First-principles data

We ran r²SCAN on the CuAu-ordered GaAs$_{0.5}$P$_{0.5}$ (112) surface (P$\bar{4}$m2, No. 115) (terminated by Ga$_{2}$AsP over Ga$_{2}$AsP) and found that its Δz of surface Ga (positive away from the slab center) is -0.43 angstrom, its Δz of surface P (positive away from the slab center) is 0.15 angstrom and its Δz of surface As (positive away from the slab center) is 0.28 angstrom.
When an Er antisite on the Tb site in TbErAg$_{2}$Se$_{4}$ (Cmm2, No. 35) (at the allowed chemical potentials that minimize its formation energy) is calculated with r2SCAN with HSE06 band edges, the defect formation energy E^f for a mid-gap Fermi level is 0.02 eV.